At the r2SCAN+rVV10 level, Mo₃S₂Se₄ in P3̄m1, No. 164 shows a density of states within about 0.2 eV of the Fermi level of 0.377 states/eV per atom. According to r2SCAN+rVV10+SOC, the magnesium lead tin sulfide Mg₂Pb₂SnS₅ in R3m, No. 160 (-1.2% [0001] uniaxial strain) has a theoretical smallest direct gap of 0.735 eV. At the r2SCAN meta-GGA level, the Ti-Ag compound TiAg₅ in P4/mmm, No. 123 (cell parameters taken from HfAg₅) shows a density of states within about 0.2 eV of the Fermi level of 0.463 states/eV per atom, a spin polarisation near the Fermi level of 18.23 % and a largest spin moment on one atom of 1.126 μB. At the DFT-LDA level, ordered Hg₀.₂₅Mg₀.₇₅Te₀.₇₅Se₀.₂₅ in R3m, No. 160 (remark: doubtful) shows a mean electronic relative permittivity of 7.259 and a long-wavelength refractive index (mean over directions) of 2.694. According to r2SCAN+rVV10, Pd3HgO6 in Cmmm (on the lattice of Pd3ZnO6) (remark: doubtful: the gap is so narrow that the bands may be crossed or inverted) has a theoretical band gap of 0.09 eV. At the PET-MAD-S 1.6 (machine-learned potential) level, ordered In₀.₂₅Ga₀.₅Al₀.₂₅Sb in R3m, No. 160 (remark: without LO-TO splitting) shows a highest zone-center phonon of 317 cm-1. At the r2SCAN meta-GGA level, ordered Cs₀.₅K₀.₅SbS₀.₅Se₁.₅ in P1, No. 1 (biaxially strained by -2.25% in the (001) plane) shows an energy relative to the unstrained cell of 2.461 meV/atom and a mean in-plane stress, positive in tension of -0.484 GPa. According to GGA-PBEsol, Ge₄Si₃C in Pm, No. 6 (biaxially strained by -3.6% in the (100) plane) (remark: without LO-TO splitting) has a highest zone-center phonon of 591 cm-1. According to PET-OMAD-S (machine-learned potential), the V-Cu-Ga compound VCuGa₂ in P4/mmm, No. 123 has a formation energy of -0.22 eV/atom. According to M05-2X, Zr4Fe2Ni2Bi3Sb in C2 has a theoretical band gap of 2.88 eV. At the DFT-LDA level, TiRuAl2 in Fm-3m shows a magnetic moment of 0.00 μB/atom. According to HSE06 hybrid DFT, ordered Fr₃SeI₀.₅Br₀.₅ in P6̄m2, No. 187 has a theoretical band gap of 2.10 eV. According to WC, the strontium titanium nitride SrTiN₂ in R3̄m, No. 166 has a density of states within about 0.2 eV of the Fermi level of 0.059 states/eV per atom. According to GW (G0W0 from r2SCAN), the yttrium scandium aluminum nitride YScAl₂N₄ in P2/m, No. 10 has a theoretical smallest direct gap of 1.643 eV. At the PET-OMat-S (machine-learned potential) level, AgCuZnAl in P4mm (remark: doubtful: it relaxed to a cell whose proportions differ from the given one's by over 8%) shows a bulk modulus of 97 GPa. At the GGA-PBEsol level, ordered Pd₄Te₀.₅S₀.₅ in P4̄, No. 81 (biaxially strained by -1.6% in the (001) plane) shows a density of states within about 0.2 eV of the Fermi level of 0.453 states/eV per atom, an energy relative to the unstrained cell of 3.510 meV/atom and a mean in-plane stress, positive in tension of -2.189 GPa. According to r2SCAN+D3(BJ), ordered AlTe₀.₅Se₀.₅ in R3m, No. 160 has a density of 3.863 g/cm³, a mean distance to the nearest neighbour of 2.544 Å, a lattice constant a of 3.913 Å, a lattice constant c of 25.34 Å and a mean distance from the Al site to its 4 nearest neighbours of 2.561 Å. At the GGA-PBEsol level, the silver cadmium vanadium telluride Ag₂CdVTe₄ in I4̄2m, No. 121 (-1.5% [001] uniaxial strain) shows a theoretical band gap of 0.00 eV. At the r2SCAN meta-GGA level, Rb3TaTe2Po2 in Fmm2 shows a mean electronic relative permittivity of 4.728 and a long-wavelength refractive index (mean over directions) of 2.174. At the r2SCAN+D3(BJ)-ATM level, GaCuSeS in Cc, No. 9 shows an electron effective mass of 0.13 m_e. According to r2SCAN meta-GGA, the titanium indium antimonide Ti₂InSb₃ in P4̄m2, No. 115 has a density of 7.284 g/cm³, a mean distance to the nearest neighbour of 2.895 Å, a lattice constant a of 3.955 Å, a lattice constant c of 8.394 Å and a mean distance from the In site to its 8 nearest neighbours of 2.894 Å. At the r2SCAN meta-GGA level, Cs2RbRhF6 in R-3 (remark: doubtful) shows a lowest optical phonon at the zone centre (negative if imaginary) of 32.21 cm⁻¹, a mean electronic relative permittivity of 2.410, a long-wavelength refractive index (mean over directions) of 1.552 and a birefringence (extraordinary less ordinary index) of 0.000. According to B1WC, the cesium lithium bismuth chloride Cs₂LiBiCl₆ in Fm3̄m, No. 225 (remark: without LO-TO splitting) has a highest zone-center phonon of 279 cm-1. At the SOGGA level, the Ni-Ag compound NiAg₈ in I4/mmm, No. 139 shows a formation energy of 0.08 eV/atom. At the r2SCAN meta-GGA level, Au₂InAsS₄ in P1, No. 1 (remark: doubtful: this method may have relaxed the cell to another structure than the given one) shows a static dielectric constant of 10.3. At the PBEsol+DMFT level, the molybdenum tantalum carbide Mo₂Ta₂C₃ in C2/m, No. 12 shows a largest lasting moment of a d shell in the paramagnet of 0.076 μB, a largest instantaneous moment of a d shell of 1.740 μB and a mass enhancement of the quasiparticles of 1.059. According to SG4, W5Nb3 in Pm has a theoretical band gap of 0.00 eV. At the PET-MAD-S 1.6+D3(BJ) (machine-learned potential) level, the sodium yttrium scandium telluride Na₂YScTe₄ in P2/m, No. 10 shows a formation energy of -1.53 eV/atom. According to GGA-PBEsol, Pt3Au in P-6m2 has a density of states within about 0.2 eV of the Fermi level of 1.374 states/eV per atom, a mean Fermi velocity of 3.478 10⁵ m/s, a Drude plasma energy (mean over directions) of 6.349 eV, a Drude plasma energy (in the basal plane) of 7.165 eV, a Drude plasma energy (along c) of 4.272 eV and a resistivity times mean free path, ρλ (mean over directions) of 5.948 10⁻¹⁶ Ω m². At the GGA-PBEsol level, Cs3AuC4N4 in R3c shows a formation energy of -0.15 eV/atom. At the HSE06 hybrid DFT level, ordered Sc₀.₅In₀.₂₅Al₀.₂₅N in P4mm, No. 99 ((001) in-plane biaxial strain of +2.25%, no out-of-plane cell relaxation) shows a theoretical smallest direct gap of 1.528 eV, an energy relative to the unstrained cell of 15.10 meV/atom and a mean in-plane stress, positive in tension of 9.544 GPa. At the MACE-MPA-0 (machine-learned potential) level, the titanium nitride Ti₂N in Cmcm, No. 63 shows a bulk modulus of 177 GPa.